Q: What does r2SCAN+rVV10 give for an I atom (bonded to Si, and to 2 Co of the surface; one of 2 alike) of intact adsorbed SiH2I2 on clean Co(0001) surface (adsorbate coverage of 1.19 per nm²) (remark: at best metastable, as a reacted form is lower)?
A: The bond length I-Si is 2.53 Å, the shortest bond length I-Co (to the surface) is 2.68 Å, the longest bond length I-Co (to the surface) is 2.79 Å and the height above the adsorbate-free surface's top heavy atom is 2.5 Å.